Computed values

the reaction CH3C(CH3)OH* → CH3C(CH3)O* + H* on Ru(0001) was studied in r2SCAN+rVV10//rev-vdW-DF2 (remark: not checked against measurements), where its reaction energy at infinite separation of the adsorbed species equals -0.57 eV.
MoO2Br2(a) + AlH2(a) → AlH2Br(a) + MoO2Br(a) on a Mo(110) surface was studied in RPBE//rev-vdW-DF2 (remark: this method puts whole depositions too far uphill), where its reaction energy at infinite separation of the adsorbed species equals -0.19 eV.